r2SCAN predicts that a neutral Sr vacancy (site 1 of 2) in Sr3NbFe2O9 (space group P-3m1) (45-atom cell) has an average outward displacement of the defect's nearest neighbors of 0.081 angstrom and a maximum change in position of a host atom of 0.094 angstrom.

N12 gives orthorhombic AlCuNi (010) (space group Cmcm, #63) (17.6 Å thick) a calculated bandgap of 0.0 eV.

HSE06 predicts that CsCl-type AlY (110) (7.6 Å thick) has an electron work function of 3.7 eV.

r2SCAN gives tetragonal Zn2MgTe3 (100) (space group I-4m2, #119) (6.5 Å thick) an EA of 3.5 eV.

SevenNet-0+D3(BJ) (machine-learned potential) gives triclinic As2OS2 (space group P1, #1) (remark: without LO-TO splitting) a maximum zone-center phonon frequency (no LO-TO splitting) of 693 cm-1.

r2SCAN+SOC gives the point defect Ge_C (next to 1 Mo and 3 Si) in rhombohedral MoWSi3C5 (space group R3m, #160) (1/20 substitution) (remark: doubtful: the average over energy may be far from the value at the Fermi level itself, and can even change the other way) a DOS within ~0.4 eV of EF of 0.362 states/eV per atom.

SevenNet-l3i5 (machine-learned potential) gives trigonal CoV2BaO8 (10-10) (space group P-3, #147) (13.4 Å thick) a surface energy σ of 0.5 J/m².

PBEsol predicts that tetragonal Pt8Ru (space group I4/mmm, #139) has an average volume per atom of 15 Å³ per atom.